Simulation summary

* solid Tb(thd)3(C7H10N2) (C7H10N2 has SMILES CN(C)c1ccncc1), crystal type: molecular, space group: P21, formula units per primitive cell: 2: rev-vdW-DF2 density 1.341 g/cm^3, unique-axis lattice constant 18.767 angstrom